Ge5PbSn2 in R3m, no. 160 by PET-OMat-S (machine-learned potential) -> enthalpy of formation 0.13 eV/atom
anatase hafnium dioxide by r²SCAN (remark: doubtful: it includes the strain energy of another functional's geometry) -> enthalpy of formation -3.90 eV/atom; vs measured: HfO2 (monoclinic, P21/c): formation enthalpy = -3.845 eV/atom (298 K)
HfMo2ScW2 in Imm2, no. 44 by LAK (remark: doubtful: it includes the strain energy of another functional's geometry) -> enthalpy of formation 0.00 eV/atom
InS, sheet by PBE+D4 -> enthalpy of formation -0.54 eV/atom
AgBiCl2S in Cmcm, no. 63 by LDA (remark: doubtful: it includes the strain energy of another functional's geometry) -> enthalpy of formation -0.74 eV/atom
Co3Pd in Fm-3m, no. 225 by PET-OMat-S (machine-learned potential) -> enthalpy of formation 0.18 eV/atom
Al2As2GaSb in P3m1, no. 156 by PBEsol+D3(BJ) (remark: doubtful: it includes the strain energy of another functional's geometry) -> enthalpy of formation -0.18 eV/atom
C4Mo3Si in P-43m, no. 215 by optB86b-vdW -> enthalpy of formation 0.43 eV/atom